Computed values

gas-phase dissociative attachment (e + BH2(OH) → OH + BH2⁻) was studied in r2SCAN-D4//ωB97X-D3(BJ) (remark: not checked against measurements; a ground state's spin is unsure), where its thermochemical threshold E_th(0 K) equals 5.77 eV. an isolated pair of neutral Zr and Ru atoms (lowest electronic state found, relative to the separate atoms) was studied in scalar-relativistic r2SCAN (remark: not checked against measurements), where its pair interaction energy at an interatomic distance of 0.3 Å equals 10507.7 eV, its pair interaction energy at an interatomic distance of 0.35 Å equals 7142.6 eV, its pair interaction energy at an interatomic distance of 0.4 Å equals 5068.7 eV, its pair interaction energy at an interatomic distance of 0.45 Å equals 3554.2 eV, its pair interaction energy at an interatomic distance of 0.5 Å equals 2558.4 eV and its pair interaction energy at an interatomic distance of 0.6 Å equals 1438.3 eV. WI2 surface species on an WSi2(112) slab (tetragonal, Si-terminated) was studied in rev-vdW-DF2 (remark: some starts fell apart, so it may be short-lived), where its sum of net atomic Bader charges over the adsorbate equals -0.53 e, its ΔWF on adsorption, 1.24 nm² per adsorbate equals 0.03 eV and its largest harmonic frequency of the adsorbed species equals 187 cm-1. a Ge dangling bond (backed by three Si) near the interface of SiO2 on relaxed Si0.75Ge0.25(001) (0.5 Å into the Si0.75Ge0.25 from interface 2, total charge 0, reaction: Ge• + H2 → Ge-H + H) was studied in DFT-HSE06 (remark: one path at one site in one model; this method missed its lab check), where its energy of the initial state with respect to the neutral dangling bond plus free H2 equals 0.02 eV, its apparent activation energy relative to the separated neutral dangling bond and gas-phase H2 equals 1.42 eV and its reaction energy for infinitely separated reactants and products equals 1.39 eV. Within PBEsol ΔSCF on r2SCAN+rVV10 geometries, a surface Si atom (bonded to 3 Si, and to N of the adsorbate; 0.2 Å below the adsorbate-free surface's top heavy atom) beside reacted SiMe3(NHSiMe3) (split into C3H9Si (on Si) and C3H10NSi (on Si)) on bare Si(100), with buckled dimers (p(2×2)) (coverage 0.85 per nm²) (remark: its lab check passed, but had no case like this; other products may be lower) is found to have a Si 2p3/2 core ionization energy (relative to the vacuum level of the surface with no adsorbate, calibrated using one experimental peak) of 104.77 eV and a silicon 2p3/2 core-electron binding energy shift (ΔCEBE) from the same level in the substrate of 0.43 eV. NH2 on Rh(111) in the presence of preadsorbed Cp (1.9 × 10¹⁴ cm⁻²) (1.57 nm² surface supercell) was studied in r2SCAN+rVV10//rev-vdW-DF2 (remark: the same calculation in rev-vdW-DF2 missed its lab check on clean surfaces; the slab's lower magnetic state isn't used), where its formation energy ΔE_f with respect to gaseous NH3 and H2 equals -0.40 eV. Within ωB97X-D3(BJ), gaseous AlH2(iPr)⁺ (doublet, cation of: dihydrido(isopropyl)aluminium) is found to have an Al–H distance (center to ligand) of 1.556 Å, an Al–C distance (center to ligand) of 2.176 Å, a smallest angle subtended at aluminum by its carbon and hydrogen neighbours of 107 degrees, a largest C–Al–H bond angle of 108 degrees and an angle H-Al-H of 145 degrees. Within ωB97M-V//ωB97X-D3(BJ), the gas-phase dissociative ionization e⁻ + CF3COMe → CH3C(O)CF2⁺ + F + 2 e⁻ (parent molecule: 1,1,1-trifluoroacetone) is found to have a thermochemical threshold E_th(0 K) of 13.60 eV. HCl/a-SiO2 with 4.1 surface OH groups per nm² (molecularly adsorbed at 0.69 per nm²) was studied in r2SCAN+rVV10 (remark: this method missed its lab check; one small patch, and a learned potential made the glass; the surface is metastable, as it has a lower form), where its adsorption energy, negative when adsorption is favourable equals -0.52 eV. Within ωB97M(2)//PBE0-D3(BJ), the gas-phase reaction TiCpH(OMe)2 → TiCp(OMe) + MeOH (remark: not checked against measurements) is found to have a ΔH_298K for the reaction of 241.2 kJ mol⁻¹. Within r2SCAN+rVV10//rev-vdW-DF2, HCO adsorbed on Mo(110) already carrying 7.1 F adatoms per square nanometre (1.12 nm² surface supercell) (remark: the same calculation in rev-vdW-DF2 missed its lab check on clean surfaces; the layer rearranges into a higher form than its reference, and a lower one may exist) is found to have a ΔE_f (vs. CH4(g), H2O(g), H2(g)) of 0.60 eV and a change in E_ads with respect to the pristine surface (positive = less strongly bound) of 0.35 eV. the reaction Al(CH3CH(CH2)CH3)Cl* → Al(CH3CH(CH2)CH3)* + Cl* on Al3Sc(111) was studied in non-spin-polarized r2SCAN+rVV10//rev-vdW-DF2 (remark: the same calculation in rev-vdW-DF2 missed its lab check; these minima needn't be the lowest), where its forward energy barrier measured from the nearest reactant-side minimum along the reaction path equals 0.172 eV and its E_a,rev from the local minimum directly following the TS equals 0.027 eV. Arsenic on the sulfur site (AsS) in 2H-tungsten disulphide (P6_3/mmc) (at the chemical-potential limit giving the lowest formation energy, Δμ(As) = 0 eV, Δμ(S) = -1.23 eV (elemental references)) was studied in r2SCAN+rVV10 with HSE06 band edges + a hydrogenic model with r2SCAN's band mass (remark: not checked against measurements), where its E_f(q = 0, E_F = E_VBM) equals 0.93 eV. Within TASK on r2SCAN geometries, GaAs (space group F-43m) doped with Cd to 1.4×10²¹ cm⁻³ (6.25% substitution of Ga) (neutral dopants in a periodic supercell, undoped r2SCAN lattice parameters, without SOC) (remark: not checked against measurements) is found to have a distance of the Fermi level below the top of the valence band when as many holes are added to the undoped host's rigid bands of 0.364 eV and a D(E_F) for rigid bands of the pure host at matched hole density of 6.1e+21 per eV per cm³. the gas-phase dissociative electron attachment e⁻ + BH2(OMe) → BH2 + OCH3⁻ was studied in r2SCAN-D4//ωB97X-D3(BJ) (remark: not checked against measurements), where its thermochemical threshold E_th(0 K) equals 4.29 eV. Within PW6B95-D3(BJ)//ωB97X-D3(BJ), the gas-phase protolysis CuCl + (CH3)2NNH2 → Cu(CH3N(CH3)NH) + HCl (remark: the same calculation in ωB97M-V missed its lab check on transition metals' reaction enthalpies) is found to have a 298 K reaction enthalpy of 106.6 kJ mol⁻¹. Within r2SCAN+rVV10, TiO2:Sr (rutile, 1 Sr_Ti + 1 V_O in 16 f.u.) (most stable configuration found, cell and ions fully relaxed, Cm symmetry) (remark: not checked against measurements; the rutile cell is partly reconstructed; the rutile cell can't hold a distortion that may lower it) is found to have a normalized projection of the VBM onto O atoms of 0.97, a Ti weight at the conduction band minimum (CBM) of 0.94 and an O weight at the conduction band minimum (CBM) of 0.06. A nickel interstitial (Ni_i) in NiAl (nickel monoaluminide) (Pm-3m) was studied in PBEsol + dilute-defect thermodynamics (remark: not checked against measurements; a host atom left its site as it relaxed; may not be converged with the cell's size), where its effective E_f of the defect in stoichiometric material at low T equals 4.10 eV. Within detailed balance with unit sticking on optB88-vdW//rev-vdW-DF2, a CH3CH2CH2CH3 adsorbate on γ-phase TiAl(110) with Al termination (remark: the same calculation in rev-vdW-DF2 missed its lab check on binding energies) is found to have a log10(k_d/s⁻¹) for desorption at 200 °C of 11.4, a log10(k_d/s⁻¹) for desorption at 300 °C of 12.0 and a log10(k_d/s⁻¹) for desorption at 400 °C of 12.4. Within r2SCAN-D4//ωB97X-D3(BJ), HfHF3 → HfHF2 + F (gas phase) (remark: not checked against measurements) is found to have a BDE at 0 K of 7.11 eV. 30° Shockley partials in ZnSe (zinc(II) selenide) (F-43m) (Burgers vector 1/6⟨112⟩, line along ⟨110⟩, glide plane (111), core structure: glide set, unreconstructed, dipole array with cores 19 Å apart) was studied in DFT-r2SCAN (remark: not checked against measurements), where its shortest Zn-Se bond length at the Se core equals 2.36 Å and its largest Zn–Se bond distance at the Se core equals 2.64 Å. a single Cl atom inserted into amorphous Ti42Si8N50 (average over simulation cells) was studied in DFT-r2SCAN (remark: not checked against measurements; the glass itself settled at a saddle, which makes this unsure; a learned potential made the glass), where its zero-point correction to the activation energy of permeation (from Cl2 gas) equals 0.03 eV. MoF6 adsorbed on TiN (100), bare (10 Pa gas pressure, 1.16 nm² cell) was studied in transition-state theory on optB88-vdW//r2SCAN+rVV10 (remark: not checked against measurements; a structure isn't fully relaxed), where its log10 of the fractional coverage of physisorbed or chemisorbed intact molecules in equilibrium with the gas at 250 °C, not counting reactions equals 0.0. Within transition-state theory on rev-vdW-DF2//r2SCAN+rVV10, the reaction Si (second layer) + Ge (top layer) → Si (top layer) + Ge (second layer) (direct exchange between the top two layers; the two bonded atoms swap places directly, with no adatom or vacancy to help) on clean Ge(001)-(2×1) (surface cell area 2.56 nm²) (remark: not checked against measurements) is found to have a log10(k/s⁻¹) at 300 °C of 1.4, a log10(k/s⁻¹) at 400 °C of 3.2 and a log10(k/s⁻¹) at 500 °C of 4.6.